| Compound | Space group | Case | experiment | Theory | Remark | Result |
|---|---|---|---|---|---|---|
| Ga5P4Sb | Imm2 | (100) surface, 4.0 Å film | - | DFT-PBEsol | - | calculated smallest direct gap 1.765 eV |
| PtPdGeSi (100) | Pmn21 | film thickness 5.4 Å | - | DFT-PBEsol | - | density of states within about 0.2 eV of the Fermi level 0.451 states/eV per atom |
| HfSc3Ga2Al2 | C2/m | - | - | MACE-MPA-0 (machine-learned potential) | doubtful: the cell and its end members may not have kept one structure | energy of mixing from Sc2GaAl and Hf2GaAl in the Cmmm structure 10.56 meV/atom |
| C2As2Te | P-3m1 | v_{As}⁰, calculated in a cell of 35 atoms | - | DFT (LDA) | - | density of states within about 0.4 eV of the Fermi level 0.268 states/eV per atom |
| Al3GaAs4 | P-43m | - | - | DFT-PBEsol | - | formation energy -0.40 eV/atom |
| rock salt YN (001) | - | film thickness 17.2 Å | - | DFT-PBE | - | electron affinity 3.05 eV |
| epsilon-TiO (10-10) | - | film thickness 15.6 Å | - | DFT (LDA) | - | surface energy 2.37 J/m2 |
| Fe2VN3 | P3m1 | - | - | MACE-MPA-0 (machine-learned potential) | - | elastic constant C44 29.52 GPa |
| SnS (010) | Pnma | film thickness 8.0 Å | SnS (Pnma): electron affinity = 3.65 eV (single crystal, 300 K, XPS and IPES) | DFT (LDA) | - | electron affinity 4.31 eV |
| 1T-SnSe2 | - | 2D sheet, 3-layer | SnSe2 (P-3m1): electron affinity = 5.18 eV (n-type) | DFT (LDA) | - | electron affinity 5.59 eV |
| LiZn5 | P-62m | - | - | PET-MAD-S 1.6 (machine-learned potential) | - | volume 13.8 Å³/atom |
| h-MgO (0001) | - | film thickness 8.5 Å | MgO (Fm-3m): mean surface energy = 1.2 J/m² (approximate experimental value) | DFT (r2SCAN) | doubtful: it includes the strain energy of another functional's geometry | surface energy 1.02 J/m2 |
| GeSiO4 | P-421m | - | - | DFT-PBE | - | calculated smallest direct gap 2.774 eV |
| CdZnAl4O8 | F-43m | In_{Cd}, substitution level 1/4 | - | DFT-PBE | - | lattice constant a 8.353 Å; mean distance from the doped site to its 4 nearest neighbours 2.057 Å; change in volume per atom 0.570 % |
| BiSbTe3 | - | sheet | - | RPBE | - | ionization potential 5.03 eV |
| MnCo | P-6m2 | - | - | SevenNet-l3i5 (machine-learned potential) | - | volume 10.3 Å³/atom |